Computed values

Sc<sub>4</sub>Rh<sub>3</sub>Ir(101) surface in P4/mmm
functional: DFT (r2SCAN)
WF: 3.62 eV

ZnBiSb in P4<sub>1</sub>2<sub>1</sub>2
functional: hybrid DFT (HSE06)
calculated band gap: 1.07 eV

NpCoC<sub>2</sub> in P4/nmm
functional: DFT (r2SCAN)
total magnetic moment per atom: 0.00 μB per atom

rock salt ZrN
functional: r2SCAN+rVV10
E<sub>form</sub>: -2.02 eV per atom
lab value: formation enthalpy = -366 kJ/mol (cubic)

MnAlSi in C2/c
functional: r2SCAN+rVV10
total magnetic moment per atom: 0.00 μB per atom

pyrite-type MnSe<sub>2</sub>
functional: hybrid DFT (HSE06)
maximum phonon frequency ω<sub>max</sub> at Γ (HSE06, no NAC): 280 cm^-1
HSE06 I<sub>IR</sub> of the most intense line: 249 km/mol per formula unit
ΣI_IR/V (all modes, HSE06): 7.46 km/mol per Å³
fraction of the total IR intensity in the strongest line (HSE06): 50 %
strongest IR-active phonon frequency from the HSE06 hybrid functional: 172 cm^-1

Nd<sub>2</sub>BiO<sub>2</sub>(102) surface in I4/mmm
functional: DFT-PBEsol
specific surface energy: 0.82 J/m2

PoTe in P3221, (10-10) surface
functional: r2SCAN+rVV10
specific surface energy: 0.27 J/m2

V<sub>5</sub>C<sub>2</sub> in C2/c
functional: DFT (r2SCAN)
E<sub>form</sub>: -0.45 eV per atom

CuMg<sub>2</sub>Se<sub>6</sub> in P2<sub>1</sub>/c
functional: r2SCAN+rVV10, from the optical spectrum
plasma frequency of the Drude term: 2.07 eV

LiZr<sub>2</sub>N<sub>2</sub>Cl<sub>2</sub> in R-3m
functional: rev-vdW-DF2
average volume per atom: 16.0 Å³/atom

RbBaSnNbO6 in F-43m
functional: DFT (r2SCAN)
average volume per atom: 13.7 Å³/atom

Be<sub>4</sub>SiO<sub>3</sub>N<sub>2</sub> in I-4m2
functional: hybrid DFT (HSE06)
total magnetic moment per atom: 0.00 μB per atom

Ca2HgAsP in Cmc21, temperature: 300
functional: r2SCAN+rVV10
κ<sub>ph</sub> ∥ c (300 K, BTE, r2SCAN): 0.72 W m-1 K-1

Cs<sub>4</sub>KNiO<sub>4</sub> in Pbca
functional: Boltzmann equation in r2SCAN+U
κ<sub>C</sub>/(κ<sub>P</sub> + κ<sub>C</sub>) at T = 300 K (r2SCAN+U phonon BTE): 53.86 %
average phonon linewidth-to-frequency ratio at 300 K from the Boltzmann transport equation with r2SCAN+U: 6.53 %

ZrV<sub>3</sub>O<sub>8</sub> in Pc, temperature: 300
functional: r2SCAN+U
remark: without scattering by spins
maximum directional κ<sub>L</sub> at 300 K from the r2SCAN+U phonon Boltzmann transport equation: 6.05 W m-1 K-1
average lattice thermal conductivity of the isotopically pure crystal at 300 K (BTE, r2SCAN+U): 5.41 W m-1 K-1
lattice thermal conductivity along the a axis at 300 K from the Boltzmann transport equation with r2SCAN+U: 6.04 W m-1 K-1
b-axis lattice thermal conductivity κ<sub>l</sub> at T = 300 K from Boltzmann transport theory at the r²SCAN+U level: 4.13 W m-1 K-1
c-axis lattice thermal conductivity at 300 K from the Boltzmann transport equation with r2SCAN+U: 5.99 W m-1 K-1